First-principles data

transition-state theory on ωB97M-V//r²SCAN+rVV10 gives the reaction O-H* + Si(OH)(OtBu)3 → O-Si(OH)(OtBu)2* + tBuOH (Si(OH)(OtBu)3 = tris(tert-butoxy)(hydroxy)silane) on a-SiO2 with a surface OH coverage of 4.1 per nm² (1.45 nm² cell, gas at 10 Pa) (remark: r2SCAN+rVV10 missed its lab check on sticking probabilities; one patch of a glass that a learned potential made; the slab has a lower form; with estimated vibrations) a base-10 logarithm of the per-site net rate in s⁻¹ at 150 °C, assuming no competing reactions of -5.5, a base-10 logarithm of the per-site net rate in s⁻¹ at 250 °C, assuming no competing reactions of -3.7, a base-10 logarithm of the per-site net rate in s⁻¹ at 350 °C, assuming no competing reactions of -3.8 and a base-10 logarithm of the per-site net rate in s⁻¹ at 450 °C, assuming no competing reactions of -3.9.

HSE06-D3(BJ)//r²SCAN+rVV10 predicts that the etch step (*N)2(*NH)Si(OCH3) + HF(g) + H2O(g) → (*N)2SiF(OCH3)···*NH2 + H2O(g) (HF adding across the Si-N back bond (to *NH), with H2O as the proton's relay) on β-Si3N4(0001) surface with 6.0 NH2 groups and 6.0 NH groups per nm² (1.50 nm² cell) (remark: r2SCAN+rVV10 missed its lab check on barriers) has an activation barrier relative to the adsorbed reactants of 1.24 eV, a ΔE_TS vs. isolated reactants of 0.01 eV, a reverse energy barrier ΔE‡ relative to an intermediate of 0.41 eV and an effective barrier (largest energy rise from an earlier to a later state along the pathway, including desorption) of 1.59 eV.

ωB97M-V//r²SCAN+rVV10 gives the etch step *Hf + *NH2 + HF(g) + H2O(g) → *Hf-F + H2O(g) + NH3(g) (HF turning NH2 into NH3, with H2O as the proton's relay) on monoclinic HfO2(001) after amination, with 3.8 bridging NH2 and 3.8 bridging OH per nm² (1.06 nm² cell) (remark: not checked against measurements; a better way to the gas may need less; the surface is metastable, as it has a lower form) a combined desorption energy of the two gas-phase products of 1.85 eV.

DFT (r2SCAN) gives the Σ9 (114)[1-10] symmetric tilt grain boundary in CsCl-type RuAl a min. Al-Al interatomic distance, d_min of 2.73 Å, a minimum Al–Ru separation of 2.41 Å and a min. Ru-Ru interatomic distance, d_min of 2.56 Å.

r²SCAN+rVV10 gives the band of the rock of AsH2 bonded to Si (one mode per cell) at the reacting site after the step AsH3(g) → AsH2* + H* (at the two atoms of one dimer (bare Si and bare Si)) on clean Si0.5Ge0.5(001)-2×1 (2.5 nm² cell) (remark: not checked against measurements; this method's intensities are noisy on Si and Ge, and weak ones by twofold or more; the product may have lower forms) an IR band intensity per simulation cell (electric field along the surface normal) of 1.6 km/mol.

rev-vdW-DF2 gives the reaction CH3C(C)CH2* → CH3C(C)CH* + H* on Ru(10-15) a carbon-hydrogen distance in the activated complex (bond being broken) of 1.60 Å, an abs(ν_imag) at the TS, rigid slab of 849 cm⁻¹, a net QTAIM charge on the adsorbate in the transition state of -0.77 e and a zero-point vibrational energy correction to the forward reaction barrier of -0.10 eV.

r²SCAN+rVV10 gives a substrate-free ZrO2 film with a thickness of 3 cation layers, cut parallel to the (001) plane of the polar Pca21 crystal (polar axis c, with 2 H2O taken up on each face and 1 × (H⁺ taken off on the positive face and H⁺ added on the negative face) per 27 Å² cell) (remark: not checked against measurements; sensitive to the arrangement of H) a vacuum level offset ΔE_vac (positive polar face minus negative polar face) of 0.32 eV.

r²SCAN+rVV10 predicts that cation–anion co-doped tetragonal HfO2 (P42/nmc) with Gd on 6.25% of cation sites and F on 3.12% of anion sites (stress-free, one quasi-random Hf30Gd2O62F2 cell) (remark: not checked against measurements; the tetragonal cell is distorted, and is tetragonal only on average) has a VRH bulk modulus of 196 GPa and a G_VRH of 66 GPa.